First-principles data

* O₈Ti₃W in C2/m, #12, biaxially strained by +2% in the (001) plane, cell otherwise fixed: GGA-PBEsol (remark: doubtful) strain-induced change in total energy 12.68 meV per atom, mean in-plane stress σ∥ (positive = tensile) 9.882 GPa
* Br₄HgZn, isolated sheet, ε_biax = +3.6% in plane: HSE06@PBE E_vac − E_VBM 7.70 eV
* Mn in Im-3m, #229: GGA-PBE (remark: not the ground state) highest spin magnetic moment among all atomic sites 0.833 μB [experimental value: Mn (α, I-43m): ordered moment = 0.48 μB (for Mn, site III2, noncollinear antiferromagnetic state, Freeman-Watson form factor, neutron diffraction)]
* BaCl₂ in Pnma, #62, -0.75% biaxial strain parallel to (100): GGA-PBEsol (remark: doubtful) hole effective mass (harmonic mean over directions) 1.087 m0